compound, case, method, result
gas-phase insertion reaction of SiF₂ with SiCl(CH₃)₃ giving CH₃Si(CH₃)₂SiClF₂, -, ωB97X-D3(BJ), length of the first reactant's silicon–chlorine bond undergoing reaction 2.08 Å; Mayer bond order of the first reactant's reacting silicon–chlorine bond 1.09; Hirshfeld charge of Si in the first reactant 0.39 e
the transition state of the gas-phase silylation MoCl4 + Si2Cl6 → Mo(SiCl3)Cl3 + SiCl4, triplet path, ωB97X-D3(BJ), forming Si–Cl bond length 2.77 Å; Mayer bond order of the forming Si-Cl bond 0.20